Crystal & Space group & System & Functional & Quadrupole coupling eQVzz/h of ⁶⁹Ga [MHz] & Net spin on the atom (in its Voronoi cell) [electrons] \\
\hline
alpha-gallium(III) nitride & - & Ga-site Ca next to Ga-site Sn, charge +1, spin 1/2, about C1 symmetry, nucleus: Ga with 4 N at 1.92 to 1.95 Å, 1.95 Å from the atom with the most spin & DD-PBE0 on HSE06 geometries & 19.2 & -0.007 \\
beta-Ga2O3 & C2/m & Re on Ga's site, charge +2, spin 1, on the Ga site with 6 O at a mean 2.00 Å, about C1 symmetry, nucleus: Ga with 4 O at 1.82 to 1.87 Å, 3.4 Å from the atom with the most spin & r2SCAN on HSE06 geometries & 20.2 & 0.008 \\